DFT results

[DFT-PBEsol] diamond-cubic germanium, arsenic interstitial (As_i), charge state -1 (remark: from a small supercell, whose images affect the defect strongly; the host's gap nearly or wholly closes in this functional): k_stretch(As–Ge) for the nearest Ge = 8.0 eV/Å², As–Ge stretching force constant for the 2nd nearest Ge atom = 7.1 eV/Å², As–Ge stretching force constant for the 3rd nearest Ge atom = 6.5 eV/Å², As–Ge stretching force constant for the 4th nearest Ge atom = 1.1 eV/Å², As–Ge stretching force constant for the 5th nearest Ge atom = 1.1 eV/Å², As–Ge stretching force constant for the 6th nearest Ge atom = 1.4 eV/Å²